- amorphous Ga-Zn oxide (Ga:Zn = 2:1), O atom (of a hydroxyl; neighbours Ga at 1.94 Å (which has 5 O), Ga at 2.01 Å (5 O); H at 0.983 Å; 0.98 Å from the defect) at interstitial H (charge +1; as a hydroxyl; nearest metals Ga at 2.4 Å, Ga at 2.5 Å, Zn at 2.8 Å, Zn at 2.9 Å and Zn at 3.3 Å), 1 eV broadening, energy scale calibrated to ZnO's measured peak: r2SCAN with a full core hole (remark: not checked against measurements; a learned potential made the glass; includes a lasting rearrangement of the glass) peak cross-section of the O K-edge absorption (the only peak) 1.39 Mb
- amorphous In-Zn oxide (In:Zn = 1:1), O atom (neighbours Zn at 1.92 Å (which has 4 O), In at 2.16 Å (6 O), In at 2.26 Å (5 O), In at 2.28 Å (6 O)), defect-free, quenched sample 7, 1 eV broadening, energy scale calibrated to ZnO's measured peak: r2SCAN with half a core hole (remark: not checked against measurements; a learned potential made the glass) peak cross-section of the O K-edge absorption (1st of 3 peaks) 1.31 Mb, peak cross-section of the O K-edge absorption (2nd of 3 peaks) 0.80 Mb, peak cross-section of the O K-edge absorption (3rd of 3 peaks) 0.48 Mb
- amorphous In-Ga-Zn oxide (In:Ga:Zn = 2:1:1), O atom (neighbours Zn at 1.89 Å (which has 3 O), Zn at 1.99 Å (4 O), In at 2.16 Å (4 O), In at 2.28 Å (6 O); 2.69 Å from the defect) at an O vacancy (charge 0; the missing O was bonded to 2 In and 2 Zn; nearest metals Zn at 1.6 Å, In at 1.9 Å, In at 2.2 Å, Zn at 2.4 Å and In at 3.5 Å), 1 eV broadening, energy scale calibrated to ZnO's measured peak: r2SCAN with half a core hole (remark: not checked against measurements; a learned potential made the glass) peak cross-section of the O K-edge absorption (1st of 3 peaks) 1.03 Mb, peak cross-section of the O K-edge absorption (2nd of 3 peaks) 1.03 Mb, peak cross-section of the O K-edge absorption (3rd of 3 peaks) 0.37 Mb
- amorphous ternary oxide containing indium and gallium in a mole ratio of 2 to 1, O atom (neighbours Ga at 1.84 Å (which has 4 O), In at 2.06 Å (5 O), In at 2.10 Å (6 O)), defect-free, quenched sample 8, rearranged to a lower-energy structure, broadened by 1 eV, energy axis aligned to the experimental ZnO peak: r2SCAN with a full core hole (remark: not checked against measurements; a learned potential made the glass) peak cross-section of the O K-edge absorption (1st of 3 peaks) 0.73 Mb, peak cross-section of the O K-edge absorption (2nd of 3 peaks) 1.15 Mb, peak cross-section of the O K-edge absorption (3rd of 3 peaks) 0.33 Mb
- amorphous InGaZnO_x (In/Ga/Zn molar ratio 1/2/1), O atom (neighbours Zn at 1.95 Å (which has 4 O), Ga at 1.95 Å (5 O), Ga at 2.02 Å (5 O), Zn at 2.03 Å (4 O)), no defects, quench #8, broadening = 1 eV, energy calibrated to expt. ZnO peak: LAK with a full core hole on r2SCAN geometries (remark: not checked against measurements; a learned potential made the glass) peak cross-section of the O K-edge absorption (1st of 4 peaks) 1.38 Mb, peak cross-section of the O K-edge absorption (2nd of 4 peaks) 1.13 Mb, peak cross-section of the O K-edge absorption (3rd of 4 peaks) 0.54 Mb, peak cross-section of the O K-edge absorption (4th of 4 peaks) 0.42 Mb
- InGaZnO4 (amorphous, quench rate = 3 K/ps), O atom (neighbours Zn at 2.02 Å (which has 4 O), In at 2.07 Å (6 O), Zn at 2.10 Å (5 O), In at 2.12 Å (5 O)), no defects, quench #6, broadening = 1 eV, energy calibrated to expt. ZnO peak: LAK with a full core hole on r2SCAN geometries (remark: not checked against measurements; a learned potential made the glass) peak cross-section of the O K-edge absorption (1st of 3 peaks) 0.81 Mb, peak cross-section of the O K-edge absorption (2nd of 3 peaks) 0.54 Mb, peak cross-section of the O K-edge absorption (3rd of 3 peaks) 0.79 Mb
- amorphous In-Ga-Zn oxide (In:Ga:Zn = 2:3:1), O atom (neighbours Ga at 1.83 Å (which has 4 O), Ga at 1.86 Å (4 O), Ga at 1.92 Å (5 O)), defect-free, quenched sample 8, 1 eV broadening, energy scale calibrated to ZnO's measured peak: LAK with a full core hole on r2SCAN geometries (remark: not checked against measurements; a learned potential made the glass) peak cross-section of the O K-edge absorption (1st of 2 peaks) 1.18 Mb, peak cross-section of the O K-edge absorption (2nd of 2 peaks) 0.51 Mb
- amorphous InGaZnO_x (In/Ga/Zn molar ratio 4/2/3), O atom (neighbours Zn at 1.91 Å (which has 4 O), Zn at 1.94 Å (4 O), In at 2.01 Å (5 O); 3.25 Å from the defect) at an O vacancy (charge +2; the missing O was bonded to 1 In, 1 Ga and 1 Zn; nearest metals Zn at 2.2 Å, In at 2.2 Å, Ga at 2.3 Å, Zn at 3.3 Å and In at 3.4 Å), 1 eV broadening, energies calibrated against the measured ZnO peak: r2SCAN with half a core hole (remark: not checked against measurements; a learned potential made the glass) peak cross-section of the O K-edge absorption (1st of 3 peaks) 0.80 Mb, peak cross-section of the O K-edge absorption (2nd of 3 peaks) 1.04 Mb, peak cross-section of the O K-edge absorption (3rd of 3 peaks) 0.85 Mb